Simulation summary

Crystal  System  Method  Remark  Calculated mean energy of the majority-spin Ge p level in the gap (above the valence band edge) [eV]  Calculated bottom of the majority-spin Ge p level in the gap (above the valence band edge) [eV]  Calculated top of the majority-spin Ge p level in the gap (above the valence band edge) [eV]  Filling of the majority-spin Ge p level in the gap [%]  Share on Ge of the majority-spin Ge p level in the gap [%]
Ge-substituted GaN (P63mc, N-site dopant fraction 2.78%, dopant concentration 1.2×10²¹ cm⁻³)  periodic dopants in the neutral charge state, lattice vectors of the r2SCAN-relaxed undoped host, spin-orbit effects omitted  TASK on r2SCAN geometries  not checked against measurements; the valence band edge is ill-defined  0.75  0.31  1.13  100  30
GaN (P63mc) with Ge on 1.39% of the N sites (6.1×10²⁰ cm⁻³)  periodic array of neutral dopants, at the undoped r2SCAN lattice, no spin-orbit coupling  r2SCAN meta-GGA  not checked against measurements  0.74  0.64  0.80  100  28